formula; space group; system; functional; specific surface energy [J m⁻²]
Ni4LuP2(201) slab; P4_2/mnm, No. 136; no spin; r²SCAN; 1.8
HgY3Te2(001) slab; Immm, No. 71; -; r2SCAN+rVV10; 0.9
La2SrTe4(112) slab; I-42d, No. 122; -; r²SCAN; 0.5
InBiO2(10-10) slab; P6_3/mmc, No. 194; -; r²SCAN; 0.7
Hf5ScSi4(013) slab; Amm2, No. 38; -; r²SCAN; 2.2
HfBaSi3O9(10-12) slab; P-6c2, No. 188; -; r²SCAN; 1.4
Ag2HgSiSe2S2; C2; (110) surface; r2SCAN+rVV10; 0.4
Ac2CaGe2(210) slab; P4/mbm, No. 127; -; r2SCAN+rVV10; 1.2
Nb3ScO9(102) slab; P2_1/m, No. 11; -; r²SCAN; 0.9
Ni3Zr2P3(102) slab; Pnma, No. 62; no spin; r²SCAN; 1.6
HgAgS(110) slab; C2/m, No. 12; -; r²SCAN; 0.3
MgCu2SiS4(120) slab; Pmn2_1, No. 31; -; r²SCAN; 0.3